compound, space group, method, shear elastic modulus [GPa], elastic modulus (E) [GPa]
AgCd8Zn7Sn16Sb32, P-4, r2SCAN+rVV10, 20, 52
W7Nb, No. 229, r²SCAN, 145, 376
Li2ZrBr6, P-31m, r2SCAN+rVV10, 10, 26
RhCu8Ag16P7Se32, No. 1, r²SCAN, 13, 35